InSiSe₃ in P3̄1m by vdW-DF3-opt2 => density 5.08 g/cm³, energy above competing phases -49 meV/atom
AuRu11O48 in P1 by r²SCAN+rVV10 (remark: the magnetic order is undecided) => magnetic moment 0.08 μB per atom
cubic zirconium(IV) pyrophosphate in Pa3̄, (100)-oriented surface by r²SCAN => surface energy 0.80 J/m²
Pb2WO5 in C2/m, neutral O vacancy by r²SCAN => change of the net moment by a vacancy 0.00 μB
BaZnSb₂ (barium zinc antimonide) in P4/nmm by r²SCAN+rVV10 => volume 29.7 Å³ per atom
Sr₅Ag₂O₈ (strontium silver oxide) in I4/mmm by r²SCAN => formation energy -2.13 eV per atom
La₆Rh₃Pt intermetallic in P2₁/m, (102̄)-oriented surface by RPBE => adsorption energy of CO by RPBE -1.315 eV
Mg₇Sn intermetallic in P6̄m2 by r²SCAN => volume 22.5 Å³ per atom
YIn15Sb16 in Cm by HSE => calculated band gap 0.61 eV
YMg₄Ga₂ intermetallic in P4₂/mnm by RPBE => adsorption energy of N by RPBE -1.07 eV
BaYCuSe3 in Cmcm, (130) surface by RPBE => adsorption energy of whole CO2 in RPBE -0.16 eV
Ti₂Rh₅Al intermetallic in Pbam, dilute Mn dopant by r²SCAN => heat of solution of Mn -0.40 eV, heat of solution of Mn at saturation 0.30 eV, change of volume by one atom of Mn 1.1 Å³